Computed values

[PBEsol] CdGdAsO (space group P4/nmm), under biaxial strain of -0.8% in the (001) plane: magnetization M = 1.8 μB/atom
[LDA] strontium ruthenium aluminum oxide Sr2RuAlO6 (space group Fm-3m), under biaxial strain of -1% in the (001) plane (remark: not the ground state): magnetization M = 0.1 μB/atom
[r2SCANh] MnCd3S3Se (space group Amm2): magnetization M = 0.6 μB/atom
[OFR2] MnPt7 (space group I4/mmm): magnetization M = 0.6 μB/atom
[AM05] Mn2LaGeSi (space group I4mm), under biaxial strain of +1.5% in the (001) plane: magnetization M = 0.7 μB/atom
[WC] hafnium vanadium oxide HfVO4 (space group P4/nmm): magnetization M = 0.2 μB/atom
[HSE06] FeRh4AuGa2 intermetallic (space group P4/mmm): magnetization M = 0.7 μB/atom
[LDA] hcp Co, udud magnetic order: magnetization M = 0.0 μB/atom [expt.: Co (P63/mmc): saturation moment per atom 1.72 μB (from saturation magnetisation)]
[r2SCAN] Co2Pd2Ni intermetallic (space group I4mm): magnetization M = 1.0 μB/atom
[PBEsol] RbCuFeTe2 (space group I-4m2) (remark: not the ground state): magnetization M = 0.7 μB/atom
[r2SCAN] HfMn2Ni9 intermetallic (space group P4/mmm), uniaxial strain ∥ [100]: +0.75%: magnetization M = 0.9 μB/atom
[r2SCAN+rVV10] hafnium molybdenum tin selenide HfMoSn2Se8 (space group C2/m), under biaxial strain of -1.5% in the (010) plane: magnetization M = 0.2 μB/atom